Crystal & Space group & System & Theory & Remark & Energy of formation [eV] \\
\hline
Ga3As2Sb & No. 156 & neutral V_Ga defect (site 2 of 6), 36 atoms per supercell, pure elements as reference & PBE & - & 2.9 \\
ZrHf3O8 & Pmmm & neutral O vacancy (site 4 of 4), 24-atom cell, from the pure elements & SCAN & doubtful: it includes the strain energy of another functional's geometry & 7.5 \\
GeSi2N4 & R3m & neutral N vacancy (site 3 of 4), 28-atom cell, from the pure elements & LDA & - & 5.7 \\
Hf2ThO6 & No. 162 & neutral V_O defect, 27 atoms per supercell, pure elements as reference & MACE-MPA-0 (machine-learned potential) & - & 6.9 \\
Hf2S3Se & - & neutral S vacancy (site 1 of 3) in a sheet, 36-atom cell, from the pure elements & r2SCAN & - & 4.2 \\
Al4HfBa & No. 160 & neutral V_Hf defect, biaxially strained by +1% in the (111) plane, supercell of 24 atoms, pure-element chemical potentials & PBE & - & -0.1 \\
Ge5Si & No. 8 & neutral V_Si defect, Ge-rich environment, 30 atoms per supercell & PBE & - & 2.5 \\
HfTiTe4 & - & neutral Hf vacancy in a sheet, 36-atom cell, from the pure elements & rev-vdW-DF2 & doubtful: it includes the strain energy of another functional's geometry & 3.9 \\
WTaSSe3 & No. 156 & neutral V_Ta defect, 24 atoms per supercell, pure elements as reference & PBE & doubtful: it includes the strain energy of another functional's geometry & 4.2 \\
NbYO4 & No. 4 & neutral Y_i defect, 24 atoms per supercell, pure elements as reference & r2SCAN & doubtful: it includes the strain energy of another functional's geometry & 2.0 \\
SnPbTe2 & P4/nmm & neutral Te vacancy (next to 5 Pb and 1 Sn), 32-atom cell, from the pure elements & PET-OMat-S (machine-learned potential) & - & 1.8 \\
Ge2SiN4 & No. 9 & neutral N_i defect, 28 atoms per supercell, pure elements as reference & PET-OMat-S (machine-learned potential) & - & 3.7 \\
ordered Sn0.5Ge0.25Si0.25 & No. 156 & neutral V_Sn defect (next to 4 Sn), 32 atoms per supercell, pure elements as reference & PBEsol & - & 0.7 \\
hexagonal MoSi2 & - & neutral V_Mo defect, Mo-rich environment, 27 atoms per supercell & PET-OMAD-S+D3(BJ) (machine-learned potential) & - & 3.7 \\
ordered K0.5Na0.5BrF4 & No. 97 & neutral Li_i defect, 24 atoms per supercell, pure elements as reference & revPBE & doubtful: it includes the strain energy of another functional's geometry & -2.3 \\
ordered W0.5Mo0.5Se1.5Te0.5 & No. 156 & neutral V_Se defect (site 2 of 3), 24 atoms per supercell, pure elements as reference & MACE-MPA-0 (machine-learned potential) & doubtful: it includes the strain energy of another functional's geometry & 2.4 \\
Zn2MgO3 & No. 156 & neutral V_Mg defect (site 2 of 2), 36 atoms per supercell, pure elements as reference & PBEsol & - & 8.5 \\
ordered Ba0.5Sr0.5Cd2P2 & No. 12 & neutral Cu_i defect, 30 atoms per supercell, pure elements as reference & PBE+D3(BJ) & doubtful: it includes the strain energy of another functional's geometry & 1.7 \\
ZnSn3O4 & No. 2 & neutral Zn_Sn defect (site 2 of 3), 32 atoms per supercell, pure elements as reference & r2SCAN+D3(BJ)-ATM & - & 0.5 \\
VCa3CAs2 & No. 187 & neutral As_C defect, 28 atoms per supercell, pure elements as reference & PBE & - & -2.3 \\
ordered Ge0.625Si0.375 & No. 8 & neutral Ge_i defect, Si-rich environment, 32 atoms per supercell & LDA & doubtful: it includes the strain energy of another functional's geometry & 2.5 \\
SnSi5 & No. 10 & neutral V_Sn defect, Sn-rich environment, 24 atoms per supercell & PBE & - & 2.3 \\
CuPt-type GaAs0.5Sb0.5 & - & neutral Ga_i defect, 28 atoms per supercell, pure elements as reference & RPBE & doubtful: it includes the strain energy of another functional's geometry & 1.8 \\
Mg2Li3 & No. 2 & neutral V_Li defect (next to 10 Li and 4 Mg), Li-rich environment, 35 atoms per supercell & PET-OMat-S (machine-learned potential) & - & 0.6 \\